DFT results

Task: estimate the r2SCAN+SOC result for electrons in Ca3Ir(CN)3 (space group P63/m) (remark: The undoped crystal's own electrons and holes change the coefficient by 10 μV/K or more up to 10¹⁸ per cm³ at 900 K, and the second set's often at heavier doping and lower temperature too. Those values hang on the gap, and on giving electrons and holes the same relaxation time. r2SCAN usually makes a gap too narrow. HSE06 gives these bands a gap of 1.43 eV).
Answer: thermopower S with 1e+18 carriers/cm³ at room temperature -462 uV/K, thermopower S with 1e+19 carriers/cm³ at room temperature -267 uV/K, thermopower S with 1e+20 carriers/cm³ at room temperature -102 uV/K and thermopower S with 1e+21 carriers/cm³ at room temperature -25 uV/K